{"compound": "hydroxylated β-Ga2O3(010) surface with 5.8 terminal and 5.8 bridging OH groups per nm²", "system": "C atom (in C2H5Ga; bonded to 3 H and C) of the adsorbed product of the step O-H* + O-GaEt2* → (O)2GaEt* + C2H6 (earlier: GaEt3 binds at O-H and loses Et as C2H6), surface coverage 0.73 nm⁻²", "method": "HSE06 ΔSCF on r2SCAN+rVV10 geometries", "remark": "not checked against measurements; the product may have lower forms", "BE(C 1s) − BE(C 1s of C bonded to 3 H and C in gaseous GaEt3) [eV]": -0.93}
{"compound": "hydroxylated α-quartz SiO2(10-10) with 7.6 vicinal silanol groups per nm²", "system": "C atom (in C5H16NSi, which has no bond to the surface; bonded to 3 H and Si; C-Si 1.85 Å; one of 2 alike) of reacted SiMe3(NMe2) (turned into C5H16NSi (with H from the slab, with no bond to the surface)), surface coverage 0.76 nm⁻²", "method": "r2SCAN ΔSCF on r2SCAN+rVV10 geometries", "remark": "not checked against measurements; other products may be lower", "binding-energy offset of the C 1s XPS peak from that of C bonded to 3 H and one Si in gas-phase N-(trimethylsilyl)dimethylamine [eV]": 0.75, "C 1s BE shift (initial-state only, vs. C bound to 3 H and Si in TMSDMA gas) [eV]": 1.48, "ΔBE_FS(C 1s) (final-state term, vs C bonded to 3 H and Si in gas-phase Me3SiNMe2) [eV]": -0.73}
{"compound": "monoclinic ZrO2", "space_group": "P21/c, No. 14", "system": "nearest-neighbor C_{O}–Nb_{Zr} pair, charge -1, on the O site with 4 Zr at 2.15 to 2.27 Å, atom: C with 1 Nb at 1.93 Å and 3 Zr at 2.20 to 2.28 Å, part of the defect", "method": "PBEsol ΔSCF on r2SCAN geometries", "remark": "such values missed their lab check; less sure, as charge may have moved towards the hole", "C 1s core-level shift with respect to the carbon interstitial in the +4 charge state [eV]": -10.35}
{"compound": "bare Cu(111)", "system": "C atom (bonded to 2 H, N and C; one of 4 alike) of intact adsorbed SiH2(NEt2)2, coverage 0.67 per nm²", "method": "RPBE ΔSCF on r2SCAN+rVV10 geometries", "remark": "not checked against measurements", "core-level C 1s binding-energy shift (relative to C bonded to 2 H, N and C in gaseous SiH2(NEt2)2, after adding the adsorbate-free surface's work function) [eV]": -0.55}
{"compound": "(0001) surface of β-Si3N4 with NH2 and NH coverages of 6.0 and 6.0 nm⁻²", "system": "C atom (in a molecule with no bond to the surface; bonded to 3 H and C; one of 2 alike) of intact adsorbed Ru(EtCp)2, surface coverage 0.67 nm⁻²", "method": "HSE06 ΔSCF on r2SCAN+rVV10 geometries", "remark": "not checked against measurements", "core-level C 1s binding-energy shift (relative to C bonded to 3 H and C in gaseous Ru(EtCp)2) [eV]": -1.16}
{"compound": "amorphous HfO2 surface with OH at an areal density of 6.7 nm⁻²", "system": "C atom (in C9H21O3Ti; bonded to H, O and 2 C; one of 3 alike) of the adsorbed product of the step O-H* + Ti(OiPr)4 → O-Ti(OiPr)3* + iPrOH, surface coverage 0.84 nm⁻²", "method": "HSE06 ΔSCF on r2SCAN+rVV10 geometries", "remark": "not checked against measurements; one small patch, and a learned potential made the glass; the product may have lower forms", "core-level C 1s binding-energy shift (relative to C bonded to H, O and 2 C in gaseous Ti(OiPr)4) [eV]": -1.00}
{"compound": "O-terminated TiN(111) (1 ML of O on the sites of the next N layer, with H on one third of the O atoms)", "system": "C atom (in C12H35HfN4; bonded to 3 H and C; one of 4 alike) of reacted Hf(NEtMe)4 (turned into C12H35HfN4 (with H3 from the slab, on O)), surface coverage 0.62 nm⁻²", "method": "r2SCAN ΔSCF on r2SCAN+rVV10 geometries", "remark": "not checked against measurements; an idealized termination; other products may be lower; the hole is probably overscreened in this small cell", "core-level C 1s binding-energy shift (relative to C bonded to 3 H and C in gaseous Hf(NEtMe)4, after adding the adsorbate-free surface's work function) [eV]": -0.16, "final-state (screening) part of the C 1s shift (relative to C bonded to 3 H and C in gaseous Hf(NEtMe)4, after adding the adsorbate-free surface's work function) [eV]": -1.33}
{"compound": "nitrided SiO2 on the polar faces of 4H-SiC", "system": "C atom (bonded to 1 F at 1.43 Å and 3 Si at 1.90 to 1.96 Å; bonded to the added F; 0.9 Å into the 4H-SiC from the interface at the C face (000-1) of 4H-SiC) at a C dangling bond (backed by three Si) with added F (charge 0; 0.2 Å into the 4H-SiC from the interface at the C face (000-1) of 4H-SiC) in a stack", "method": "r2SCAN ΔSCF on HSE06 geometries", "remark": "atoms' shifts narrowly missed their lab check; one small model of the interface", "C 1s core-level shift (CLS) referenced to the average binding energy inside the 4H-SiC with the defect absent [eV]": 2.53}